Simulation summary

Compound; System; Theory; Distance from P to C (the 4 nearest C) [Å]; Stretching force constant between P and C (the 4 nearest C) [eV/Å²]
4H-silicon carbide; phosphorus substitutional on silicon, 4H, Si(k) site, q = +1; DFT-PBEsol; 1.82; 10.3